Relaxed structures from a DFT study of Ta(NH3)Cp(CO)4 adsorbed on N-terminated ε-TaN(10-11)

They can include metastable forms and reference structures, such as a clean host or a free molecule. Learned potentials proposed many of the starting structures, and made any amorphous part.

A slab (C9H8N85O4Ta85), relaxed in rev-vdW-DF2 with the first 98 atoms held:
191
Lattice="14.9646 0 0 -5.2147 13.088 0 0 0 27.5" pbc="T T F"
N 11.251 1.442 6
N 1.955 3.312 6
N 7.623 5.182 6
N -1.673 7.051 6
N 3.996 8.921 6
N 9.664 10.791 6
N 0.368 12.661 6
Ta 7.607 0.112 6.553
Ta 13.276 1.981 6.553
Ta 3.98 3.851 6.553
Ta 9.648 5.721 6.553
Ta 0.352 7.59 6.553
Ta 6.02 9.46 6.553
Ta -3.276 11.33 6.553
N 3.023 0.073 6.961
Ta 1.599 1.541 6.961
N 8.692 1.943 6.961
Ta 7.267 3.411 6.961
N -0.604 3.812 6.961
Ta -2.029 5.281 6.961
N 5.064 5.682 6.961
Ta 3.64 7.15 6.961
N 10.732 7.552 6.961
Ta 9.308 9.02 6.961
N 1.436 9.422 6.961
Ta 0.012 10.89 6.961
N 7.105 11.291 6.961
Ta 5.68 12.76 6.961
Ta 4.886 1.101 7.369
Ta 10.555 2.971 7.369
Ta 1.259 4.841 7.369
Ta 6.927 6.711 7.369
Ta -2.369 8.58 7.369
Ta 3.3 10.45 7.369
Ta 8.968 12.32 7.369
N -0.182 1.239 7.922
N 5.487 3.109 7.922
N 11.155 4.979 7.922
N 1.859 6.848 7.922
N 7.527 8.718 7.922
N -1.769 10.588 7.922
N 3.9 12.457 7.922
N 6.716 0.673 8.447
N 12.385 2.542 8.447
N 3.089 4.412 8.447
N 8.757 6.282 8.447
N -0.539 8.151 8.447
N 5.129 10.021 8.447
N -4.167 11.891 8.447
Ta 8.741 1.212 9
Ta -0.555 3.081 9
Ta 5.113 4.951 9
Ta 10.782 6.821 9
Ta 1.486 8.69 9
Ta 7.154 10.56 9
Ta -2.142 12.43 9
Ta 12.029 0.772 9.408
N 4.157 1.173 9.408
Ta 2.733 2.641 9.408
N 9.826 3.043 9.408
Ta 8.401 4.511 9.408
N 0.529 4.912 9.408
Ta -0.895 6.381 9.408
N 6.198 6.782 9.408
Ta 4.773 8.251 9.408
N -3.098 8.652 9.408
Ta 10.442 10.12 9.408
N 2.57 10.521 9.408
Ta 1.146 11.99 9.408
N 8.239 12.391 9.408
Ta 0.352 0.332 9.816
Ta 6.02 2.201 9.816
Ta 11.689 4.071 9.816
Ta 2.393 5.941 9.816
Ta 8.061 7.811 9.816
Ta -1.235 9.68 9.816
Ta 4.433 11.55 9.816
N 10.248 0.469 10.369
N 0.952 2.339 10.369
N 6.62 4.209 10.369
N 12.289 6.078 10.369
N 2.993 7.948 10.369
N 8.661 9.818 10.369
N -0.635 11.688 10.369
N 7.85 1.772 10.894
N -1.446 3.642 10.894
N 4.223 5.512 10.894
N 9.891 7.382 10.894
N 0.595 9.251 10.894
N 6.263 11.121 10.894
N -3.033 12.991 10.894
Ta 4.206 0.442 11.447
Ta 9.875 2.312 11.447
Ta 0.579 4.181 11.447
Ta 6.247 6.051 11.447
Ta -3.049 7.921 11.447
Ta 2.619 9.79 11.447
Ta 8.288 11.66 11.447
Ta 0.253 7.475 11.841
Ta 5.895 9.344 11.846
N -1.96 9.748 11.848
N 14.595 0.388 11.865
Ta 13.18 1.862 11.853
N 5.294 2.28 11.862
Ta 3.875 3.743 11.859
N 10.963 4.13 11.859
Ta 9.569 5.615 11.873
N 1.671 6.009 11.859
N 7.323 7.888 11.854
Ta -3.385 11.213 11.86
N 3.709 11.612 11.857
Ta 2.299 13.086 11.854
Ta 1.484 1.421 12.272
Ta 7.159 3.322 12.277
Ta 12.839 5.157 12.261
Ta 3.523 7.046 12.266
Ta 9.178 8.915 12.26
Ta -0.098 10.784 12.263
Ta 5.562 12.653 12.262
N 11.388 1.579 12.795
N 2.089 3.435 12.799
N 7.781 5.335 12.828
N -1.527 7.177 12.784
N 4.107 9.042 12.81
N 9.792 10.911 12.814
N 0.508 12.799 12.796
N 3.304 0.945 13.342
N -0.314 4.687 13.33
N 5.356 6.571 13.328
N 11.041 8.471 13.307
N 1.713 10.321 13.329
N 7.38 12.203 13.309
N 8.966 2.842 13.38
Ta 5.372 1.619 13.938
Ta 11.044 3.467 13.938
Ta 1.747 5.343 13.942
Ta -1.858 9.077 13.917
Ta 3.79 10.922 13.934
Ta 7.397 7.185 13.966
Ta 9.462 12.786 13.95
N 8.363 9.062 14.219
Ta 6.921 10.419 14.21
Ta 8.569 1.012 14.267
N 0.764 1.53 14.333
Ta -0.735 2.89 14.272
N 6.404 3.442 14.309
N 12.157 5.249 14.321
Ta 10.775 6.677 14.251
N 2.743 7.16 14.271
Ta 1.293 8.528 14.255
N -0.823 10.904 14.323
Ta -2.347 12.224 14.277
N 4.861 12.749 14.329
Ta 4.915 4.802 14.36
Ta 11.959 0.731 14.592
Ta 2.661 2.605 14.593
Ta -0.961 6.348 14.587
Ta 1.069 11.967 14.594
Ta 8.296 4.441 14.65
Ta 4.684 8.115 14.672
Ta 10.341 9.979 14.664
N 6.808 0.706 15.149
N 12.479 2.562 15.16
N 3.11 4.42 15.184
N -0.448 8.175 15.158
N 5.208 10.02 15.16
N -4.091 11.839 15.168
N 9.007 6.344 15.258
O 4.951 6.427 15.883
C 6.272 6.979 15.903
O 10.077 8.188 15.931
C 8.973 7.381 16.152
O 7.501 4.407 16.737
H 6.369 9.843 16.794
H 7.991 10.148 16.89
C 7.336 5.496 17.239
N 7.21 9.689 17.387
Ta 7.435 7.406 17.819
H 7.059 10.238 18.239
C 5.395 7.489 18.348
H 10.572 7.516 18.453
O 4.262 7.51 18.573
C 9.639 7.439 19.004
H 9.278 5.233 19.076
C 8.941 6.239 19.308
H 9.167 9.573 19.425
C 8.89 8.525 19.512
C 7.747 6.585 20.015
C 7.714 8.013 20.132
H 7.027 5.889 20.434
H 6.958 8.59 20.655

A slab (C9H8N85O4Ta85), relaxed in rev-vdW-DF2 with the first 98 atoms held:
191
Lattice="14.9646 0 0 -5.2147 13.088 0 0 0 27.5" pbc="T T F"
N 11.251 1.442 6
N 1.955 3.312 6
N 7.623 5.182 6
N -1.673 7.051 6
N 3.996 8.921 6
N 9.664 10.791 6
N 0.368 12.661 6
Ta 7.607 0.112 6.553
Ta 13.276 1.981 6.553
Ta 3.98 3.851 6.553
Ta 9.648 5.721 6.553
Ta 0.352 7.59 6.553
Ta 6.02 9.46 6.553
Ta -3.276 11.33 6.553
N 3.023 0.073 6.961
Ta 1.599 1.541 6.961
N 8.692 1.943 6.961
Ta 7.267 3.411 6.961
N -0.604 3.812 6.961
Ta -2.029 5.281 6.961
N 5.064 5.682 6.961
Ta 3.64 7.15 6.961
N 10.732 7.552 6.961
Ta 9.308 9.02 6.961
N 1.436 9.422 6.961
Ta 0.012 10.89 6.961
N 7.105 11.291 6.961
Ta 5.68 12.76 6.961
Ta 4.886 1.101 7.369
Ta 10.555 2.971 7.369
Ta 1.259 4.841 7.369
Ta 6.927 6.711 7.369
Ta -2.369 8.58 7.369
Ta 3.3 10.45 7.369
Ta 8.968 12.32 7.369
N -0.182 1.239 7.922
N 5.487 3.109 7.922
N 11.155 4.979 7.922
N 1.859 6.848 7.922
N 7.527 8.718 7.922
N -1.769 10.588 7.922
N 3.9 12.457 7.922
N 6.716 0.673 8.447
N 12.385 2.542 8.447
N 3.089 4.412 8.447
N 8.757 6.282 8.447
N -0.539 8.151 8.447
N 5.129 10.021 8.447
N -4.167 11.891 8.447
Ta 8.741 1.212 9
Ta -0.555 3.081 9
Ta 5.113 4.951 9
Ta 10.782 6.821 9
Ta 1.486 8.69 9
Ta 7.154 10.56 9
Ta -2.142 12.43 9
Ta 12.029 0.772 9.408
N 4.157 1.173 9.408
Ta 2.733 2.641 9.408
N 9.826 3.043 9.408
Ta 8.401 4.511 9.408
N 0.529 4.912 9.408
Ta -0.895 6.381 9.408
N 6.198 6.782 9.408
Ta 4.773 8.251 9.408
N -3.098 8.652 9.408
Ta 10.442 10.12 9.408
N 2.57 10.521 9.408
Ta 1.146 11.99 9.408
N 8.239 12.391 9.408
Ta 0.352 0.332 9.816
Ta 6.02 2.201 9.816
Ta 11.689 4.071 9.816
Ta 2.393 5.941 9.816
Ta 8.061 7.811 9.816
Ta -1.235 9.68 9.816
Ta 4.433 11.55 9.816
N 10.248 0.469 10.369
N 0.952 2.339 10.369
N 6.62 4.209 10.369
N 12.289 6.078 10.369
N 2.993 7.948 10.369
N 8.661 9.818 10.369
N -0.635 11.688 10.369
N 7.85 1.772 10.894
N -1.446 3.642 10.894
N 4.223 5.512 10.894
N 9.891 7.382 10.894
N 0.595 9.251 10.894
N 6.263 11.121 10.894
N -3.033 12.991 10.894
Ta 4.206 0.442 11.447
Ta 9.875 2.312 11.447
Ta 0.579 4.181 11.447
Ta 6.247 6.051 11.447
Ta -3.049 7.921 11.447
Ta 2.619 9.79 11.447
Ta 8.288 11.66 11.447
N 10.962 4.128 11.847
Ta 0.247 7.476 11.843
N 7.324 7.893 11.844
Ta 5.893 9.346 11.848
Ta 7.52 0.001 11.862
N 14.596 0.387 11.867
Ta 13.183 1.862 11.855
N 5.3 2.282 11.87
Ta 3.877 3.744 11.861
Ta 9.565 5.615 11.869
N 1.663 6.009 11.855
N -1.961 9.748 11.852
Ta -3.383 11.214 11.865
N 3.712 11.609 11.861
Ta 1.487 1.421 12.273
Ta 7.174 3.321 12.287
Ta 12.841 5.158 12.257
Ta 3.509 7.044 12.257
Ta 9.184 8.921 12.255
Ta -0.099 10.783 12.266
Ta 5.565 12.644 12.265
N 11.392 1.568 12.791
N 2.094 3.44 12.798
N 7.772 5.35 12.823
N -1.535 7.175 12.791
N 4.097 9.045 12.802
N 9.796 10.91 12.823
N 0.509 12.8 12.798
N 3.306 0.945 13.342
N -0.313 4.687 13.33
N 5.334 6.577 13.293
N 11.04 8.49 13.31
N 1.716 10.321 13.333
N 7.38 12.186 13.314
N 8.985 2.82 13.431
Ta 5.362 1.629 13.938
Ta 11.085 3.449 13.914
Ta 1.749 5.34 13.941
Ta 7.368 7.211 13.908
Ta -1.865 9.079 13.924
Ta 3.797 10.919 13.944
Ta 9.466 12.783 13.952
Ta 10.8 6.682 14.196
N 8.367 9.046 14.225
Ta 6.929 10.408 14.237
Ta 8.567 0.997 14.276
N 0.77 1.525 14.335
Ta -0.717 2.892 14.277
N 6.394 3.466 14.328
N 12.165 5.232 14.318
N 2.742 7.165 14.267
Ta 1.286 8.528 14.257
N -0.825 10.905 14.327
Ta -2.348 12.226 14.282
N 4.872 12.735 14.338
Ta 4.924 4.833 14.384
Ta 11.964 0.722 14.591
Ta 2.665 2.611 14.599
Ta -0.963 6.343 14.593
Ta 4.698 8.118 14.617
Ta 1.073 11.971 14.592
Ta 8.238 4.471 14.734
Ta 10.322 9.976 14.686
N 9.016 6.419 15.132
N 6.794 0.711 15.15
N 12.482 2.558 15.155
N 3.121 4.423 15.187
N -0.454 8.172 15.161
N 5.221 9.987 15.184
N -4.095 11.831 15.173
C 6.345 6.641 15.802
O 4.943 6.489 15.891
O 9.998 8.199 16.074
C 9.076 7.238 16.237
O 8.571 3.525 16.681
C 8.038 4.65 16.909
H 6.255 9.051 17.008
H 7.768 9.405 17.507
N 6.956 8.814 17.726
Ta 7.614 6.47 17.788
C 5.692 5.789 18.313
H 10.643 6.938 18.627
H 6.578 9.156 18.615
O 4.663 5.392 18.659
H 9.707 4.437 18.984
C 9.704 6.667 19.103
C 9.21 5.353 19.291
C 8.744 7.578 19.62
H 8.853 8.659 19.635
C 7.942 5.438 19.924
C 7.642 6.832 20.128
H 7.328 4.597 20.232
H 6.779 7.227 20.656

A slab (C9H8N85O4Ta85), relaxed in rev-vdW-DF2 with the first 98 atoms held:
191
Lattice="14.9646 0 0 -5.2147 13.088 0 0 0 27.5" pbc="T T F"
N 11.251 1.442 6
N 1.955 3.312 6
N 7.623 5.182 6
N -1.673 7.051 6
N 3.996 8.921 6
N 9.664 10.791 6
N 0.368 12.661 6
Ta 7.607 0.112 6.553
Ta 13.276 1.981 6.553
Ta 3.98 3.851 6.553
Ta 9.648 5.721 6.553
Ta 0.352 7.59 6.553
Ta 6.02 9.46 6.553
Ta -3.276 11.33 6.553
N 3.023 0.073 6.961
Ta 1.599 1.541 6.961
N 8.692 1.943 6.961
Ta 7.267 3.411 6.961
N -0.604 3.812 6.961
Ta -2.029 5.281 6.961
N 5.064 5.682 6.961
Ta 3.64 7.15 6.961
N 10.732 7.552 6.961
Ta 9.308 9.02 6.961
N 1.436 9.422 6.961
Ta 0.012 10.89 6.961
N 7.105 11.291 6.961
Ta 5.68 12.76 6.961
Ta 4.886 1.101 7.369
Ta 10.555 2.971 7.369
Ta 1.259 4.841 7.369
Ta 6.927 6.711 7.369
Ta -2.369 8.58 7.369
Ta 3.3 10.45 7.369
Ta 8.968 12.32 7.369
N -0.182 1.239 7.922
N 5.487 3.109 7.922
N 11.155 4.979 7.922
N 1.859 6.848 7.922
N 7.527 8.718 7.922
N -1.769 10.588 7.922
N 3.9 12.457 7.922
N 6.716 0.673 8.447
N 12.385 2.542 8.447
N 3.089 4.412 8.447
N 8.757 6.282 8.447
N -0.539 8.151 8.447
N 5.129 10.021 8.447
N -4.167 11.891 8.447
Ta 8.741 1.212 9
Ta -0.555 3.081 9
Ta 5.113 4.951 9
Ta 10.782 6.821 9
Ta 1.486 8.69 9
Ta 7.154 10.56 9
Ta -2.142 12.43 9
Ta 12.029 0.772 9.408
N 4.157 1.173 9.408
Ta 2.733 2.641 9.408
N 9.826 3.043 9.408
Ta 8.401 4.511 9.408
N 0.529 4.912 9.408
Ta -0.895 6.381 9.408
N 6.198 6.782 9.408
Ta 4.773 8.251 9.408
N -3.098 8.652 9.408
Ta 10.442 10.12 9.408
N 2.57 10.521 9.408
Ta 1.146 11.99 9.408
N 8.239 12.391 9.408
Ta 0.352 0.332 9.816
Ta 6.02 2.201 9.816
Ta 11.689 4.071 9.816
Ta 2.393 5.941 9.816
Ta 8.061 7.811 9.816
Ta -1.235 9.68 9.816
Ta 4.433 11.55 9.816
N 10.248 0.469 10.369
N 0.952 2.339 10.369
N 6.62 4.209 10.369
N 12.289 6.078 10.369
N 2.993 7.948 10.369
N 8.661 9.818 10.369
N -0.635 11.688 10.369
N 7.85 1.772 10.894
N -1.446 3.642 10.894
N 4.223 5.512 10.894
N 9.891 7.382 10.894
N 0.595 9.251 10.894
N 6.263 11.121 10.894
N -3.033 12.991 10.894
Ta 4.206 0.442 11.447
Ta 9.875 2.312 11.447
Ta 0.579 4.181 11.447
Ta 6.247 6.051 11.447
Ta -3.049 7.921 11.447
Ta 2.619 9.79 11.447
Ta 8.288 11.66 11.447
N 10.962 4.128 11.847
Ta 0.246 7.476 11.843
N 7.324 7.893 11.844
Ta 5.893 9.346 11.848
Ta 7.52 0.001 11.862
N 14.596 0.387 11.866
Ta 13.183 1.862 11.855
N 5.3 2.282 11.87
Ta 3.877 3.744 11.86
Ta 9.565 5.615 11.869
N 1.663 6.009 11.855
N -1.961 9.748 11.852
Ta -3.383 11.214 11.865
N 3.712 11.61 11.861
Ta 1.487 1.421 12.273
Ta 7.173 3.321 12.288
Ta 12.841 5.158 12.257
Ta 3.508 7.044 12.256
Ta 9.184 8.921 12.255
Ta -0.099 10.783 12.266
Ta 5.565 12.644 12.265
N 11.392 1.568 12.791
N 2.094 3.44 12.798
N 7.772 5.35 12.823
N -1.535 7.175 12.791
N 4.097 9.046 12.802
N 9.796 10.91 12.823
N 0.509 12.8 12.798
N 3.306 0.944 13.342
N -0.313 4.687 13.33
N 5.334 6.578 13.292
N 11.04 8.49 13.31
N 1.716 10.321 13.333
N 7.38 12.186 13.314
N 8.984 2.82 13.43
Ta 5.362 1.63 13.938
Ta 11.084 3.449 13.915
Ta 1.749 5.34 13.94
Ta 7.368 7.211 13.908
Ta -1.865 9.079 13.924
Ta 3.797 10.92 13.944
Ta 9.466 12.783 13.952
Ta 10.8 6.681 14.195
N 8.367 9.046 14.225
Ta 6.929 10.409 14.237
Ta 8.567 0.997 14.276
N 0.77 1.525 14.335
Ta -0.718 2.892 14.277
N 6.394 3.466 14.327
N 12.165 5.232 14.318
N 2.741 7.165 14.266
Ta 1.285 8.528 14.257
N -0.825 10.905 14.327
Ta -2.348 12.225 14.282
N 4.872 12.735 14.338
Ta 4.925 4.833 14.384
Ta 11.964 0.722 14.591
Ta 2.665 2.611 14.599
Ta -0.963 6.343 14.593
Ta 4.698 8.119 14.617
Ta 1.073 11.971 14.592
Ta 8.24 4.471 14.734
Ta 10.322 9.976 14.686
N 9.016 6.419 15.133
N 6.794 0.712 15.15
N 12.482 2.558 15.155
N 3.121 4.423 15.186
N -0.454 8.172 15.161
N 5.221 9.987 15.183
N -4.096 11.831 15.173
C 6.345 6.642 15.802
O 4.943 6.489 15.89
O 9.997 8.201 16.075
C 9.075 7.238 16.237
O 8.559 3.522 16.685
C 8.033 4.65 16.909
H 6.254 9.056 17.009
H 7.773 9.406 17.494
N 6.961 8.819 17.722
Ta 7.612 6.472 17.788
C 5.688 5.798 18.312
H 10.648 6.892 18.622
H 6.592 9.164 18.613
O 4.658 5.405 18.659
H 9.668 4.413 19.007
C 9.704 6.643 19.1
C 9.188 5.341 19.304
C 8.76 7.577 19.606
H 8.888 8.656 19.608
C 7.921 5.455 19.935
C 7.645 6.856 20.123
H 7.293 4.629 20.253
H 6.788 7.271 20.646

A slab (C9H8N85O4Ta85), relaxed in rev-vdW-DF2 with the first 98 atoms held:
191
Lattice="14.9646 0 0 -5.2147 13.088 0 0 0 27.5" pbc="T T F"
N 11.251 1.442 6
N 1.955 3.312 6
N 7.623 5.182 6
N -1.673 7.051 6
N 3.996 8.921 6
N 9.664 10.791 6
N 0.368 12.661 6
Ta 7.607 0.112 6.553
Ta 13.276 1.981 6.553
Ta 3.98 3.851 6.553
Ta 9.648 5.721 6.553
Ta 0.352 7.59 6.553
Ta 6.02 9.46 6.553
Ta -3.276 11.33 6.553
N 3.023 0.073 6.961
Ta 1.599 1.541 6.961
N 8.692 1.943 6.961
Ta 7.267 3.411 6.961
N -0.604 3.812 6.961
Ta -2.029 5.281 6.961
N 5.064 5.682 6.961
Ta 3.64 7.15 6.961
N 10.732 7.552 6.961
Ta 9.308 9.02 6.961
N 1.436 9.422 6.961
Ta 0.012 10.89 6.961
N 7.105 11.291 6.961
Ta 5.68 12.76 6.961
Ta 4.886 1.101 7.369
Ta 10.555 2.971 7.369
Ta 1.259 4.841 7.369
Ta 6.927 6.711 7.369
Ta -2.369 8.58 7.369
Ta 3.3 10.45 7.369
Ta 8.968 12.32 7.369
N -0.182 1.239 7.922
N 5.487 3.109 7.922
N 11.155 4.979 7.922
N 1.859 6.848 7.922
N 7.527 8.718 7.922
N -1.769 10.588 7.922
N 3.9 12.457 7.922
N 6.716 0.673 8.447
N 12.385 2.542 8.447
N 3.089 4.412 8.447
N 8.757 6.282 8.447
N -0.539 8.151 8.447
N 5.129 10.021 8.447
N -4.167 11.891 8.447
Ta 8.741 1.212 9
Ta -0.555 3.081 9
Ta 5.113 4.951 9
Ta 10.782 6.821 9
Ta 1.486 8.69 9
Ta 7.154 10.56 9
Ta -2.142 12.43 9
Ta 12.029 0.772 9.408
N 4.157 1.173 9.408
Ta 2.733 2.641 9.408
N 9.826 3.043 9.408
Ta 8.401 4.511 9.408
N 0.529 4.912 9.408
Ta -0.895 6.381 9.408
N 6.198 6.782 9.408
Ta 4.773 8.251 9.408
N -3.098 8.652 9.408
Ta 10.442 10.12 9.408
N 2.57 10.521 9.408
Ta 1.146 11.99 9.408
N 8.239 12.391 9.408
Ta 0.352 0.332 9.816
Ta 6.02 2.201 9.816
Ta 11.689 4.071 9.816
Ta 2.393 5.941 9.816
Ta 8.061 7.811 9.816
Ta -1.235 9.68 9.816
Ta 4.433 11.55 9.816
N 10.248 0.469 10.369
N 0.952 2.339 10.369
N 6.62 4.209 10.369
N 12.289 6.078 10.369
N 2.993 7.948 10.369
N 8.661 9.818 10.369
N -0.635 11.688 10.369
N 7.85 1.772 10.894
N -1.446 3.642 10.894
N 4.223 5.512 10.894
N 9.891 7.382 10.894
N 0.595 9.251 10.894
N 6.263 11.121 10.894
N -3.033 12.991 10.894
Ta 4.206 0.442 11.447
Ta 9.875 2.312 11.447
Ta 0.579 4.181 11.447
Ta 6.247 6.051 11.447
Ta -3.049 7.921 11.447
Ta 2.619 9.79 11.447
Ta 8.288 11.66 11.447
Ta 0.268 7.474 11.842
Ta 5.91 9.346 11.841
N 14.594 0.392 11.861
Ta 13.183 1.866 11.857
N 5.298 2.264 11.857
Ta 3.884 3.734 11.852
N 10.956 4.155 11.861
Ta 9.53 5.615 11.863
N 1.673 5.996 11.855
N 7.333 7.884 11.855
N -1.963 9.745 11.856
Ta -3.381 11.213 11.864
N 3.708 11.615 11.859
Ta 2.295 13.085 11.853
Ta 1.486 1.428 12.265
Ta 7.158 3.309 12.269
Ta 12.839 5.182 12.267
Ta 3.526 7.036 12.264
Ta 9.189 8.921 12.269
Ta -0.109 10.773 12.27
Ta 5.569 12.652 12.264
N 11.391 1.584 12.794
N 2.1 3.439 12.794
N 7.747 5.318 12.82
N -1.503 7.187 12.803
N 4.131 9.054 12.797
N 9.785 10.912 12.806
N 0.508 12.789 12.797
N 3.3 0.96 13.328
N 5.338 6.564 13.324
N 11.048 8.453 13.322
N 1.714 10.316 13.332
N 7.383 12.193 13.325
N 8.976 2.841 13.358
N -0.315 4.7 13.353
Ta 5.381 1.601 13.929
Ta 11.061 3.488 13.933
Ta 1.765 5.324 13.93
Ta 7.359 7.239 13.908
Ta -1.831 9.022 13.929
Ta 3.782 10.949 13.935
Ta 9.476 12.785 13.939
Ta 1.338 8.499 14.246
Ta 8.563 1.024 14.269
N 0.776 1.534 14.324
Ta -0.72 2.89 14.27
N 6.428 3.404 14.32
Ta 4.94 4.771 14.274
N 12.104 5.302 14.274
Ta 10.673 6.713 14.325
N 2.821 7.136 14.323
N 8.405 9.044 14.279
Ta 6.946 10.409 14.257
N -0.836 10.893 14.333
Ta -2.328 12.261 14.264
N 4.847 12.767 14.322
Ta 11.957 0.745 14.595
Ta 2.663 2.6 14.595
Ta 8.306 4.425 14.639
Ta 4.698 8.215 14.596
Ta 1.058 11.959 14.603
Ta -0.967 6.301 14.675
Ta 10.352 9.976 14.67
N -0.373 8.149 15.129
N -4.056 11.881 15.146
N 6.809 0.688 15.155
N 12.483 2.57 15.155
N 3.189 4.425 15.158
N 5.208 10.044 15.164
N 8.795 6.424 15.25
O -2.986 9.199 15.734
C 10.943 8.242 16
C 9.003 5.959 16.536
H 8.374 8.691 16.627
O 8.375 4.808 16.713
O -1.747 6.191 16.723
C 12.139 6.525 17.141
N 8.399 8.495 17.64
Ta 10.379 7.188 17.89
H 7.505 8.04 17.86
H 8.404 9.406 18.11
C 11.337 9.017 18.302
O -3.102 10.028 18.485
H 8.825 4.591 18.935
H 11.507 4.495 18.984
C 9.478 5.349 19.357
C 10.895 5.314 19.352
C 11.372 6.532 19.933
C 9.068 6.578 19.928
H -2.555 6.787 20.13
H 8.039 6.903 20.064
C 10.227 7.316 20.287
H 10.247 8.281 20.788

A slab (C9H8N85O4Ta85), relaxed in rev-vdW-DF2 with the first 98 atoms held:
191
Lattice="14.9646 0 0 -5.2147 13.088 0 0 0 27.5" pbc="T T F"
N 11.251 1.442 6
N 1.955 3.312 6
N 7.623 5.182 6
N -1.673 7.051 6
N 3.996 8.921 6
N 9.664 10.791 6
N 0.368 12.661 6
Ta 7.607 0.112 6.553
Ta 13.276 1.981 6.553
Ta 3.98 3.851 6.553
Ta 9.648 5.721 6.553
Ta 0.352 7.59 6.553
Ta 6.02 9.46 6.553
Ta -3.276 11.33 6.553
N 3.023 0.073 6.961
Ta 1.599 1.541 6.961
N 8.692 1.943 6.961
Ta 7.267 3.411 6.961
N -0.604 3.812 6.961
Ta -2.029 5.281 6.961
N 5.064 5.682 6.961
Ta 3.64 7.15 6.961
N 10.732 7.552 6.961
Ta 9.308 9.02 6.961
N 1.436 9.422 6.961
Ta 0.012 10.89 6.961
N 7.105 11.291 6.961
Ta 5.68 12.76 6.961
Ta 4.886 1.101 7.369
Ta 10.555 2.971 7.369
Ta 1.259 4.841 7.369
Ta 6.927 6.711 7.369
Ta -2.369 8.58 7.369
Ta 3.3 10.45 7.369
Ta 8.968 12.32 7.369
N -0.182 1.239 7.922
N 5.487 3.109 7.922
N 11.155 4.979 7.922
N 1.859 6.848 7.922
N 7.527 8.718 7.922
N -1.769 10.588 7.922
N 3.9 12.457 7.922
N 6.716 0.673 8.447
N 12.385 2.542 8.447
N 3.089 4.412 8.447
N 8.757 6.282 8.447
N -0.539 8.151 8.447
N 5.129 10.021 8.447
N -4.167 11.891 8.447
Ta 8.741 1.212 9
Ta -0.555 3.081 9
Ta 5.113 4.951 9
Ta 10.782 6.821 9
Ta 1.486 8.69 9
Ta 7.154 10.56 9
Ta -2.142 12.43 9
Ta 12.029 0.772 9.408
N 4.157 1.173 9.408
Ta 2.733 2.641 9.408
N 9.826 3.043 9.408
Ta 8.401 4.511 9.408
N 0.529 4.912 9.408
Ta -0.895 6.381 9.408
N 6.198 6.782 9.408
Ta 4.773 8.251 9.408
N -3.098 8.652 9.408
Ta 10.442 10.12 9.408
N 2.57 10.521 9.408
Ta 1.146 11.99 9.408
N 8.239 12.391 9.408
Ta 0.352 0.332 9.816
Ta 6.02 2.201 9.816
Ta 11.689 4.071 9.816
Ta 2.393 5.941 9.816
Ta 8.061 7.811 9.816
Ta -1.235 9.68 9.816
Ta 4.433 11.55 9.816
N 10.248 0.469 10.369
N 0.952 2.339 10.369
N 6.62 4.209 10.369
N 12.289 6.078 10.369
N 2.993 7.948 10.369
N 8.661 9.818 10.369
N -0.635 11.688 10.369
N 7.85 1.772 10.894
N -1.446 3.642 10.894
N 4.223 5.512 10.894
N 9.891 7.382 10.894
N 0.595 9.251 10.894
N 6.263 11.121 10.894
N -3.033 12.991 10.894
Ta 4.206 0.442 11.447
Ta 9.875 2.312 11.447
Ta 0.579 4.181 11.447
Ta 6.247 6.051 11.447
Ta -3.049 7.921 11.447
Ta 2.619 9.79 11.447
Ta 8.288 11.66 11.447
Ta 13.197 1.866 11.833
N 5.287 2.28 11.836
Ta 3.868 3.739 11.845
Ta 5.922 9.34 11.847
Ta 2.256 13.074 11.827
N 14.6 0.384 11.86
N 10.959 4.127 11.875
Ta 9.552 5.603 11.864
N 1.671 6.004 11.854
Ta 0.261 7.48 11.858
N 7.338 7.875 11.865
N -1.952 9.746 11.864
Ta -3.368 11.218 11.851
N 3.692 11.622 11.857
Ta 1.481 1.416 12.265
Ta 7.15 3.309 12.267
Ta 12.807 5.165 12.272
Ta 3.536 7.034 12.264
Ta 9.191 8.915 12.272
Ta -0.097 10.793 12.285
Ta 5.58 12.646 12.276
N 11.413 1.594 12.772
N 2.085 3.443 12.796
N 7.766 5.302 12.818
N -1.532 7.184 12.803
N 4.141 9.046 12.796
N 9.815 10.924 12.805
N 0.459 12.795 12.771
N 3.288 0.964 13.328
N 8.947 2.82 13.343
N -0.324 4.736 13.314
N 5.357 6.555 13.319
N 11.019 8.441 13.315
N 7.422 12.195 13.331
N 1.738 10.317 13.42
Ta 5.321 1.626 13.892
Ta 1.751 5.345 13.935
Ta 7.446 7.186 13.939
Ta -1.865 9.094 13.936
Ta 11.074 3.391 13.965
Ta 3.807 10.921 13.973
Ta 9.483 12.766 13.955
Ta -0.656 2.932 14.227
Ta 8.441 0.988 14.285
N 0.781 1.508 14.338
N 6.422 3.451 14.311
Ta 4.912 4.782 14.267
N 12.083 5.287 14.325
Ta 10.611 6.653 14.26
N 2.819 7.144 14.317
Ta 1.307 8.475 14.263
N -0.844 10.916 14.322
Ta -2.336 12.247 14.264
N 4.836 12.747 14.281
N 8.495 9.035 14.351
Ta 7.002 10.444 14.379
Ta 2.631 2.619 14.602
Ta 8.325 4.385 14.637
Ta -0.978 6.348 14.598
Ta 4.74 8.189 14.592
Ta 10.392 10.038 14.602
Ta 11.98 0.757 14.658
Ta 1.058 11.97 14.683
N 6.652 0.801 15.122
N 12.639 2.635 15.13
N 3.164 4.434 15.168
N 8.888 6.244 15.153
N -0.446 8.164 15.154
N 5.236 9.965 15.211
N -4.054 11.852 15.177
C 10.054 1.87 15.51
O 9.898 3.253 15.792
C 2.989 11.792 15.833
O 8.238 12.897 15.786
C 7.087 12.078 15.938
Ta 4.837 12.774 16.45
O 1.843 11.404 16.466
H 7.83 1.064 17.244
H 4.323 10.323 17.687
C 11.537 0.606 17.762
H 5.946 10.632 17.852
N 5.011 11.044 17.924
C 8.611 0.801 17.969
H 9.696 2.779 18.23
O 12.418 1.025 18.368
C 9.324 1.865 18.69
H 2.424 12.038 18.821
H 4.825 11.365 18.883
C 3.056 12.908 18.994
C 9.475 1.488 20.005
C 8.826 0.22 20.195
H 10.02 2.039 20.771
H 3.538 12.775 21.143
